Calculated properties

Within r2SCAN+rVV10, tetragonal Y4SnBi2 in I-42d is found to have an occupation n_4d per Y atom of 2.1, an occupied Y 4d band center relative to the Fermi level of -2.14 eV, an occupation n_5s per Sn atom of 1.3, an occupied Sn 5s band center relative to the Fermi level of -7.64 eV, an occupation n_5p per Sn atom of 3.2 and an occupied Sn 5p band center relative to the Fermi level of -2.10 eV. rhombohedral K4NpPu3O8 in R-3m was studied in r2SCAN, where its hull distance equals 25 meV per atom, its atomization energy per atom equals 5.23 eV per atom and its density ρ equals 7.49 g/cm3. monoclinic InAlSe3 in C2/m was studied in r2SCAN+rVV10, where its average electron effective mass equals 0.31 m₀. cubic Ca3Pd20Si6 in Fm-3m was studied in r2SCAN, where its main component V_zz of the EFG tensor at Si equals 1.55 ×10²¹ V/m² and its η of the EFG at Si equals 0.00. Within r2SCAN, tetragonal CuSnAs2 in I-42d is found to have a mean Bader charge on copper atoms of 0.22 e, a mean Bader charge on tin atoms of 0.74 e and a mean Bader charge on arsenic atoms of -0.48 e. Within r2SCAN, orthorhombic LaAuAl in Imm2 is found to have a N(E_F) including spin-orbit coupling of 0.53 per eV per atom. orthorhombic C6H8MnO4S2 in P21212 was studied in r2SCAN+rVV10, where its elastic stiffness C44 equals 12.1 GPa, its elastic stiffness C55 equals 14.4 GPa and its elastic stiffness C66 equals 16.9 GPa. orthorhombic MnRu5Ir6 in Cmmm was studied in r2SCAN, where its N(E_F) equals 0.88 per eV per atom. monoclinic Pd2Pt3Au in C2/m was studied in r2SCAN, where its mean Bader charge on palladium atoms equals 0.09 e, its mean Bader charge on platinum atoms equals -0.04 e and its mean Bader charge on gold atoms equals -0.07 e. Within r2SCAN, ScZr9Al2 in P4/mmm is found to have an ω_p of 2.60 eV, a root-mean-square Fermi velocity of 2.29 ×10⁵ m/s, a ρλ of 18.7 ×10⁻¹⁶ Ω m², a lowest plasma frequency ω_p of 2.17 eV, a Drude plasma energy (maximum over directions) of 2.79 eV and a ρλ product along the best axis of 16.1 ×10⁻¹⁶ Ω m². Within r2SCAN, orthorhombic Zr4Co3Cu in Pmm2 is found to have a volume of 16.6 Å^3/atom. Within r2SCAN, monoclinic Co2FeSe4 in C2/m is found to have a N(E_F) of 0.27 per eV per atom.